[LAK on r2SCAN geometries] amorphous In-Ga-Zn oxide (In:Ga:Zn = 4:1:1), Zn atom (bonded to 4 O; 3.06 Å from the defect) at interstitial H (charge -1; as a hydroxyl; nearest metals In at 2.4 Å, Zn at 2.6 Å, In at 2.8 Å, In at 2.8 Å and In at 3.1 Å) (remark: such values missed their lab check; a learned potential made the glass; metals trap two of the electrons, and in HSE06 such forms are almost never as stable as charge +1; includes a lasting rearrangement of the glass): C_Q (e²qQ/h) of ⁶⁷Zn = 47.7 MHz